Calculated properties

compound & space group & system & functional & remark & result \\
\hline
amorphous multicomponent oxide with In, Ga and Zn cations in a mole ratio of 2:1:1 & - & O atom (bonded to 2 In and 2 Ga at 1.88 to 2.47 Å), non-defective cell, melt-quench realization 3 & DFT (r2SCAN) & such values missed their lab check; a learned potential made the glass & nuclear quadrupole coupling constant C_Q of ¹⁷O -2.53 MHz; EFG asymmetry parameter η 0.81 \\
clean mixed-dimer InP(001)-(2×4) surface & - & reaction Ga(C2H5)3(g) → Ga(C2H5)2* + C2H5* (dissociative adsorption; Ga(C2H5)2 goes to the P atom and C2H5 to the In atom) at the two atoms of one dimer (bare In and bare P), lateral cell area of 2.77 nm² & RPBE//r2SCAN+rVV10 & not checked against measurements & ΔE$_{ads}$ before reaction (negative if bound) 0.01 eV; E$_{rxn}$ (product vs. separated reactants) -0.44 eV \\
gaseous SiH2(OH2) & - & name: aquadihydridosilicon & ωB97M-V//ωB97X-D3(BJ) & - & Si 3p character of the excess-electron orbital in the fragmented anion 99 %; root-mean-square radius of the orbital occupied by the excess electron in the dissociated anion 2.0 angstrom \\
β-Si3N4 & P63/m & O on N's site, 2c (on the threefold axis) N site, charge -1, no free-carrier scattering, 1e20 defects/cm³, averaged over directions & HSE06 (partly with r2SCAN force constants) + T-matrix and Boltzmann transport & the same calculation in r2SCAN missed its lab check on dopants that give free carriers; the defect's scattering is probably a little low; this method makes the pure crystal's conductivity far too high & κ$_L$ at 200 K 170 W/m·K; κ$_L$ at 400 K 85.0 W/m·K; κ$_L$ at 600 K 58.2 W/m·K \\
unimolecular decomposition of SiOClBr(g) to SiClBr(g) and O(g) & - & - & ωB97M-V//ωB97X-D3(BJ) & not checked against measurements & BDE at 0 K 5.35 eV \\
elementary step *SiH$_2$I$_2$ → *SiHI$_2$ + *H on the Ni/Si-terminated (010) facet of NiSi in the cell setting with b < a < c & - & - & harmonic transition-state theory on r2SCAN+rVV10//rev-vdW-DF2 & the same calculation in rev-vdW-DF2 missed its lab check on barriers & log10(k$_1$/s⁻¹), forward step, T = 200 °C 12.5; log10(k$_1$/s⁻¹), forward step, T = 300 °C 12.7; log10(k$_1$/s⁻¹), forward step, T = 400 °C 12.8; log10 of the reaction probability per incident gas molecule at 300 °C 0.0 \\
polar orthorhombic (Pca21) Hf0.5Zr0.5O2 & - & (001) film at -2% biaxial strain, one quasi-random Hf16Zr16O64 cell, single domain, axis 1 the long one and 3 along the polarization as counted from fluorite & DFT-LDA & not checked against measurements & effective thin-film piezoelectric coefficient d$_{33}$,f (substrate-clamped, along the surface normal) -2.47 pm/V \\
amorphous In-Ga-Zn oxide (In:Ga:Zn = 5:1:3) & - & In atom (bonded to 5 O at 2.02 to 2.20 Å), defect-free, quenched sample 3 & r2SCAN with semicore states & such values missed their lab check, which had only other elements; a learned potential made the glass & ¹¹⁵In quadrupolar coupling constant C_Q -177 MHz \\